DFT results

PET-MAD-S 1.6 (machine-learned potential) gives CuAgIn4Sb2Se4 (C222) an E_form of -0.40 eV per atom. DFT-PBEsol gives a neutral Pd vacancy (V_Pd) in FePtPdCu (I-4m2) (32-atom supercell, elemental reference states) an energy of formation of 2.03 eV. optB86b-vdW predicts that a substitutional Pb impurity at the Y site (Pb_Y) (site 2 of 3) in Y3Sc2InN6 (Cm) (1-in-6 replacement) (remark: doubtful: it includes the strain energy of another functional's geometry) has a substitution energy E_sub of 5.94 eV. r²SCAN+SOC gives Au substituting for Ta (6-fold site) in Ta4AlC3 (P63/mmc) (12.5% Au) a near-Fermi-level density of states (DOS, window half-width ≈ 0.4 eV) of 0.303 states/eV per atom. DFT (LDA) predicts that Y4Ag2InGa(11-20) surface (R-3m) (slab thickness = 7.7 Å) (remark: doubtful: it includes the strain energy of another functional's geometry) has a γ_surf of 1.21 J m⁻². HISS gives Ca3MnGa3Ge2(10-10) surface (P-62m) (slab thickness = 18.1 Å) a calculated bandgap of 0.00 eV. r²SCAN+SOC gives P substituting for Te in ZrInTe (P4/nmm) (1 in 8) a near-Fermi-level density of states (DOS, window half-width ≈ 0.4 eV) of 0.495 states/eV per atom. DFT (r2SCAN) gives a neutral Sr vacancy (V_Sr) in SrIrZnGa (R3m) (32-atom supercell, elemental reference states) an energy of formation of 2.86 eV. DFT-PBEsol predicts that a neutral Pd vacancy (Vac_Pd) in V6CoPd (Pm-3) (32-site supercell) has a near-Fermi-level density of states (DOS, window half-width ≈ 0.4 eV) of 1.224 states/eV per atom. DFT-PBEsol gives a substitutional P impurity at the Te site (P_Te) (site 1 of 2) in Sc4AsTe3 (I4/mmm) (1-in-12 replacement) a near-Fermi-level density of states (DOS, window half-width ≈ 0.4 eV) of 0.551 states/eV per atom. hybrid DFT (HSE06) predicts that Li4UO5(110) surface (I4/m) (slab thickness = 18.9 Å) has a mean NN distance of 1.988 Å, an extent of the slab's atomic coordinates along the surface normal of 17.53 Å and a shortest interatomic contact of 1.853 Å. SevenNet-l3i5 (machine-learned potential) predicts that neutral interstitial O (O_i) in Na2ZnO2 (P21/c) (40-atom supercell, elemental reference states) has an energy of formation of 0.40 eV. hybrid DFT (HSE06) predicts that MnZn2N3(100) surface (Cmc21) (slab thickness = 9.4 Å) (remark: not the ground state; doubtful: it includes the strain energy of another functional's geometry) has a γ_surf of 1.06 J m⁻². DFT-PBEsol gives Cu5Al11 (P4mm) a bulk elastic modulus of 104 GPa. DFT (r2SCAN) predicts that δ-Pd2Al3 (P-3m1) has a volume of 15.9 Å3/atom. mBEEF gives Ta4WTe10 (Cm) a near-Fermi-level density of states (DOS, window half-width ≈ 0.4 eV) of 0.588 states/eV per atom. r²SCAN-L predicts that a substitutional Ag impurity at the In site (Ag_In) (site 1 of 2) in Ti2In5 (P4/mbm) (1-in-20 replacement) has a near-Fermi-level density of states (DOS, window half-width ≈ 0.4 eV) of 0.724 states/eV per atom. r²SCAN+D3(BJ) gives the (110) surface of AgCu7 (P4/mmm) (9.2 Å film) (remark: doubtful: it includes the strain energy of another functional's geometry) a γ_surf of 1.97 J m⁻². DFT-PBEsol gives the (11-20) surface of CaNiSi2 (P63/mmc) (3.8 Å film) a γ_surf of 1.34 J m⁻². PBEsol+U gives a substitutional Cl impurity at the F site (Cl_F) (next to 1 V) in Cs2VF4 (I4/mmm) (1-in-20 replacement) (remark: not the ground state) a calculated widest DOS gap near the Fermi level EF of 1.948 eV and a calculated HOMO-LUMO gap of 1.948 eV. DFT-PBEsol predicts that a substitutional Ce impurity at the Sr site (Ce_Sr) in SrSnO3 (Imma) (25% Ce-doped) (remark: doubtful) has an average distance from the impurity site to the 5 nearest atoms of 2.446 Å. HSE03 gives PtAgCu2(100) surface (I4/mmm) (slab thickness = 6.0 Å) a work function φ of 4.76 eV. DFT (r2SCAN) gives trigonal Li2ZrF6(10-11) surface (slab thickness = 12.6 Å) a CBM depth below vacuum of 3.18 eV. DFT-PBEsol predicts that the (11-20) surface of LiAgC2 (P-6m2) (7.5 Å film) has a CBM depth below vacuum of 5.80 eV.